## CaAg₂SiSe₄ [I222]
r2SCAN results
remark: signs depend on the cell's orientation
NLO coefficient d14: -4.17 pm/V

## Na2Mo3Te3O16 [C2]
r2SCAN results
remark: signs depend on the cell's orientation
NLO coefficient d16: 7.28 pm/V
NLO coefficient d22: 4.56 pm/V
NLO coefficient d23: 3.24 pm/V
NLO coefficient d14: 1.14 pm/V

## CaZn₃F₈ [Cm]
r2SCAN results
remark: signs depend on the cell's orientation
NLO coefficient d12: -0.19 pm/V
NLO coefficient d11: 0.15 pm/V
NLO coefficient d32: -0.10 pm/V
NLO coefficient d31: 0.07 pm/V
NLO coefficient d13: 0.05 pm/V
NLO coefficient d33: -0.03 pm/V

## rhombohedral barium titanate [R3m]
r2SCAN results
remark: signs depend on the cell's orientation
NLO coefficient d33: 20.9 pm/V
NLO coefficient d31: 7.82 pm/V
NLO coefficient d22: 1.19 pm/V

## CuCd₂GaTe₄ [I4̄2m]
r2SCAN results
remark: signs depend on the cell's orientation
NLO coefficient d14: 119 pm/V

## ordered CdTe₀.₇₅S₀.₂₅ [Pmm2]
r2SCAN results
remark: signs depend on the cell's orientation
NLO coefficient d32: -52.9 pm/V
NLO coefficient d31: 47.1 pm/V
NLO coefficient d33: -1.80 pm/V

## CaAu₂GeS₄ [I222]
r2SCAN results
remark: signs depend on the cell's orientation
NLO coefficient d14: -8.75 pm/V

## Cu₃TaSe₂S₂ [Cmm2]
r2SCAN results
remark: signs depend on the cell's orientation
NLO coefficient d31: 9.24 pm/V
NLO coefficient d32: -6.79 pm/V
NLO coefficient d33: -5.99 pm/V

## BaAg₂GeSe₂S₂ [C2]
r2SCAN results
remark: signs depend on the cell's orientation
NLO coefficient d23: 14.7 pm/V
NLO coefficient d16: -12.6 pm/V
NLO coefficient d22: -3.22 pm/V
NLO coefficient d14: -0.14 pm/V

## chalcopyrite Ga₀.₅Al₀.₅N
r2SCAN results
remark: signs depend on the cell's orientation
NLO coefficient d14: 2.35 pm/V

## hexagonal BaBr2 [P-62m]
r2SCAN results
remark: signs depend on the cell's orientation
NLO coefficient d11: -0.81 pm/V

## Pb₃TiO₆ [Cmc2₁]
r2SCAN results
remark: signs depend on the cell's orientation
NLO coefficient d31: 27.2 pm/V
NLO coefficient d33: 15.7 pm/V
NLO coefficient d32: 6.69 pm/V

## NbSeO₅ [P1]
r2SCAN results
remark: signs depend on the cell's orientation
NLO coefficient d33: -6.18 pm/V
NLO coefficient d23: -5.53 pm/V
NLO coefficient d13: -5.27 pm/V
NLO coefficient d22: -5.08 pm/V
NLO coefficient d11: -2.61 pm/V
NLO coefficient d32: -2.27 pm/V

## YScV₂O₈ [I4̄m2]
r2SCAN results
remark: signs depend on the cell's orientation
NLO coefficient d31: -1.92 pm/V

## tin tetraborate [Pmn2₁]
r2SCAN results
remark: signs depend on the cell's orientation
NLO coefficient d32: -2.00 pm/V
NLO coefficient d31: -1.80 pm/V
NLO coefficient d33: 0.57 pm/V

## SrMgF4 [Cmc21]
r2SCAN results
remark: signs depend on the cell's orientation
NLO coefficient d33: 0.06 pm/V
NLO coefficient d31: -0.02 pm/V
NLO coefficient d32: 0.01 pm/V

## SrGa₂As₂O₇ [R32]
r2SCAN results
remark: signs depend on the cell's orientation
NLO coefficient d11: 2.23 pm/V

## BGSe [Pc]
r2SCAN results
remark: signs depend on the cell's orientation
NLO coefficient d33: 25.8 pm/V
NLO coefficient d31: -15.2 pm/V
NLO coefficient d11: -14.3 pm/V
NLO coefficient d32: -13.4 pm/V
NLO coefficient d13: 7.98 pm/V
NLO coefficient d12: 2.07 pm/V

## Sn(PF₆)F [P1]
r2SCAN results
remark: signs depend on the cell's orientation
NLO coefficient d31: -0.10 pm/V
NLO coefficient d12: -0.05 pm/V
NLO coefficient d14: -0.04 pm/V
NLO coefficient d23: 0.00 pm/V

## Na₁₀Be₄Si₄O₁₇ [P4̄3m]
r2SCAN results
remark: signs depend on the cell's orientation
NLO coefficient d14: -0.27 pm/V

## Li₄Be₃(PO₄)₃Br [P4̄3n]
r2SCAN results
remark: signs depend on the cell's orientation
NLO coefficient d14: 0.52 pm/V

## BGGS [P1]
r2SCAN results
remark: signs depend on the cell's orientation
NLO coefficient d11: -14.8 pm/V
NLO coefficient d23: 11.0 pm/V
NLO coefficient d22: -9.87 pm/V
NLO coefficient d16: -8.13 pm/V
NLO coefficient d12: 7.88 pm/V
NLO coefficient d33: -6.41 pm/V

## Ta₃O₆N [Cm]
r2SCAN results
remark: signs depend on the cell's orientation
NLO coefficient d31: 2.55 pm/V
NLO coefficient d33: -2.41 pm/V
NLO coefficient d13: -1.35 pm/V
NLO coefficient d11: -0.62 pm/V
NLO coefficient d32: -0.06 pm/V
NLO coefficient d12: -0.03 pm/V

## ZnMoTeO₆ [P2₁2₁2]
r2SCAN results
remark: signs depend on the cell's orientation
NLO coefficient d14: 6.36 pm/V

## LaYCu₂O₂Te₂ [P4mm]
r2SCAN results
remark: signs depend on the cell's orientation
NLO coefficient d31: -6.12 pm/V
NLO coefficient d33: 5.15 pm/V

## BiGaO₃ [Pmc2₁]
r2SCAN results
remark: signs depend on the cell's orientation
NLO coefficient d33: -6.80 pm/V
NLO coefficient d32: -3.73 pm/V
NLO coefficient d31: -0.23 pm/V

## NaGe₂N₃ [Cmc2₁]
r2SCAN results
remark: signs depend on the cell's orientation
NLO coefficient d31: 4.92 pm/V
NLO coefficient d33: -4.91 pm/V
NLO coefficient d32: 2.21 pm/V

## Ba2BiInSe5 [Cmc21]
r2SCAN results
remark: signs depend on the cell's orientation
NLO coefficient d31: -15.1 pm/V
NLO coefficient d32: 8.12 pm/V
NLO coefficient d33: 0.72 pm/V

## Pb₃Zr₂TiO₉ [Cm]
r2SCAN results
remark: signs depend on the cell's orientation
NLO coefficient d32: -7.81 pm/V
NLO coefficient d31: -6.33 pm/V
NLO coefficient d11: 4.44 pm/V
NLO coefficient d12: -0.95 pm/V
NLO coefficient d13: 0.84 pm/V
NLO coefficient d33: -0.16 pm/V

## Sn₃As₄ [P4̄3m]
r2SCAN results
remark: signs depend on the cell's orientation
NLO coefficient d14: 281 pm/V

## LaScO₂S [P4mm]
r2SCAN results
remark: signs depend on the cell's orientation
NLO coefficient d33: 18.8 pm/V
NLO coefficient d31: -7.78 pm/V

## BaAu₂SiSe₃S [P1]
r2SCAN results
remark: signs depend on the cell's orientation
NLO coefficient d12: 11.4 pm/V
NLO coefficient d13: -9.73 pm/V
NLO coefficient d16: 3.92 pm/V
NLO coefficient d32: 3.79 pm/V
NLO coefficient d33: -2.44 pm/V
NLO coefficient d23: 1.57 pm/V